NbP [I41md], cleavage on the (001) plane, NbAs-type structure, cut between atomic planes 1.91 Å apart, with Nb outermost on one side and P on the other
functional: PBEsol on rescaled r2SCAN geometries
remark: not checked against measurements; may be of another magnetic state
unrelaxed work of separation (both surfaces combined): 5.14 J/m²
critical stress σc for rigid cleavage, estimated at the r²SCAN peak-stress opening: 34.9 GPa

RuO2 [P42/mnm], cleavage on the (001) plane, rutile-type structure, cut between atomic planes 1.55 Å apart, with Ru and O outermost on both sides
functional: r2SCAN
remark: not checked against measurements; alternating moments, which are left out, would lower it
unrelaxed work of separation (both surfaces combined): 5.23 J/m²
theoretical cohesive strength for rigid-block separation: 46.7 GPa
separation δ at maximum traction: 0.41 Å
unrelaxed cleavage energy per broken bond: 1.64 eV